First-principles data

Compound; Case; Functional; Remark; Computed centre of the lowest majority-spin Mn d defect level in the gap relative to the valence-band edge [eV]; Computed bottom of the lowest majority-spin Mn d level in the gap (above the valence band edge) [eV]; Computed top of the lowest majority-spin Mn d-derived in-gap level above the valence band maximum [eV]; Filling of the lowest majority-spin Mn d level in the gap [%]; Share on Mn of the lowest majority-spin Mn d level in the gap [%]
InGaZnO4 (R3m) with Mn on 11.1% of the Zn sites (1.4×10²¹ cm⁻³); crystal with Ga and Zn in separate layers, periodic array of neutral dopants, at the undoped r2SCAN lattice, no spin-orbit coupling; r²SCAN; "not checked against measurements; the valence band edge is ill-defined"; 0.42; 0.40; 0.45; 100; 73